At the PBEsol on HSE06 geometries level, a defect pair of a copper dopant on a zinc site and a zinc vacancy (CuZn–VZn) in ZnO (charge +1, spin 2, about C1 symmetry, nucleus: Zn with 4 O at 1.94 to 2.01 Å, 4.55 Å from the atom with the most spin) (remark: the ground state is unsure; sensitive to the k-mesh) shows a ⁶⁷Zn quadrupolar coupling constant CQ of 11.1 MHz and a net unpaired spin inside the atomic Voronoi polyhedron of 0.015 electrons. According to DD-PBE0 on HSE06 geometries, Li on Zn's site in InGaZnO4 (space group P2/m) (Ga and Zn ordered in rows, charge +1, spin 1, about C1 symmetry, nucleus: Zn with 4 O at 1.94 to 1.98 Å, 2.54 Å from the atom with the most spin) has a ⁶⁷Zn quadrupolar coupling constant CQ of -7.04 MHz and a net unpaired spin inside the atomic Voronoi polyhedron of 0.008 electrons.